Calculated properties

Calculations on Cu₆InGa (space group P6̄m2, no. 187) with HSE yield a calculated band gap of 0.00 eV.
Calculations on LiNbO3-type MgSnO₃ with MVS yield a calculated band gap of 3.55 eV. In experiments on MgSnO3 (phase not stated), the optical gap is 3.38 eV (film, direct allowed, spray-deposited from 1:1 Mg:Sn solution, annealed at 500 C, Tauc plot).
Calculations on Al₄AsSb₃ (space group R3m, no. 160) (on the lattice of Ga4AsSb3) with TPSS yield a calculated band gap of 0.69 eV.
Calculations on Sc₂Ag₂AlIn (space group Pm, no. 6) with PET-OMat-S (machine-learned potential) yield a mean atomic volume of 20.2 A^3/atom.